At the ωB97X-D3(BJ) level, Br + RhH(CO)4 → HBr + Rh(CO)4 (abstraction, gas phase) shows a ΔSr(T = 298 K, P = 1 bar) of 29.5 J/(mol K) and a ZPE contribution to the enthalpy of reaction of -8.0 kJ/mol.
At the r²SCAN level, an O atom (bonded to 1 In and 2 Ga; 3.63 Å from the defect) at an O vacancy holding two H (charge 0; as two H on metals; the missing O was bonded to 1 In, 1 Ga and 1 Zn; nearest metals Zn at 1.8 Å, Ga at 2.1 Å, In at 2.6 Å, Ga at 3.1 Å and Ga at 3.2 Å) in amorphous oxide with a metal composition of In:Ga:Zn = 1:2:1 (remark: such values missed their lab check; a learned potential made the glass) shows an oxygen-17 quadrupolar coupling C_Q of -3.39 MHz and an electric field gradient asymmetry parameter of 0.83.
At the r2SCAN ΔSCF level, an O atom (of a hydroxyl; neighbours Ga at 2.09 Å (which has 5 O), In at 2.23 Å (5 O), In at 2.35 Å (6 O); H at 1.007 Å; 1.01 Å from the defect) at interstitial H (charge +1; as a hydroxyl; nearest metals Ga at 2.3 Å, In at 2.4 Å, In at 2.6 Å, Ga at 2.7 Å and In at 2.9 Å) in amorphous ternary oxide containing indium and gallium in a mole ratio of 1 to 2 (remark: a learned potential made the glass; without the cell's charged background, about 0.2 eV higher per unit of positive charge) shows an O 1s core-level binding energy shift relative to the O average in the defect-free film of 0.61 eV.
At the r2SCAN+rVV10 + harmonic transition-state theory on rescaled rev-vdW-DF2 geometries and vibrations level, inward diffusion of O at the Mo/Si-terminated tetragonal MoSi2(110) surface (5 O adatoms per cell (9.3 per nm²), the least tightly bound one going from its lowest-energy adsorbed state to its lowest-energy absorbed state up to 2.15 Å deep, the rest staying on the surface) (remark: not checked against measurements; a whole plane shifted sideways, so it may depend on the slab's size; the highest saddle may be that of a move along the surface; the saddle leads to a state with a displaced host atom; the saddle leads to a state with another adatom moved) shows a log₁₀ rate constant (s⁻¹) at 200 °C of 1.2, a log₁₀ rate constant (s⁻¹) at 300 °C of 3.3 and a log₁₀ rate constant (s⁻¹) at 400 °C of 4.7.